First-principles data

[DFT-r2SCAN] CdTe in F-43m, No. 216, compressed along the [111] axis, cell otherwise free to relax: transverse strain (perpendicular to the load and to [1-10], at 12% compressive strain) = 3.7 %, transverse strain (perpendicular to the load and to [1-10], at 14% compressive strain) = 4.3 %, transverse strain (perpendicular to the load and to [1-10], at 16% compressive strain) = 4.9 %, transverse strain (perpendicular to the load and to [1-10], at 18% compressive strain) = 5.5 %, transverse strain (perpendicular to the load and to [1-10], at 20% compressive strain) = 6.1 %, transverse strain (perpendicular to the load and to [1-10], at 22% compressive strain) = 6.6 %
[DFT-r2SCAN] PtAl2 in Fm-3m, fluorite-type structure, under a constant hydrostatic tension of 2 GPa, in tension along [111], other stresses relaxed, stress and strain counted from the hydrostatic state: transverse strain (perpendicular to the load and to [1-10], at 1% tensile strain) = -0.3 %, transverse strain (perpendicular to the load and to [1-10], at 2.5% tensile strain) = -0.8 %, transverse strain (perpendicular to the load and to [1-10], at 5% tensile strain) = -1.7 %, transverse strain (perpendicular to the load and to [1-10], at 7.5% tensile strain) = -2.5 %, transverse strain (perpendicular to the load and to [1-10], at 10% tensile strain) = -3.3 %, transverse strain (perpendicular to the load and to [1-10], at 12.5% tensile strain) = -4.2 %
[DFT-r2SCAN] W in Im-3m, ordered alloy with Pd on 1 of 16 W sites, neutral W15Pd cell of symmetry Pm-3m, in tension along [100], other stresses relaxed: transverse strain (perpendicular to the load and to [010], at 1% tensile strain) = -0.3 %, transverse strain (perpendicular to the load and to [010], at 2.5% tensile strain) = -0.8 %, transverse strain (perpendicular to the load and to [010], at 5% tensile strain) = -1.5 %, transverse strain (perpendicular to the load and to [010], at 7.5% tensile strain) = -2.3 %, transverse strain (perpendicular to the load and to [010], at 10% tensile strain) = -3.1 %, transverse strain (perpendicular to the load and to [010], at 12.5% tensile strain) = -4.0 %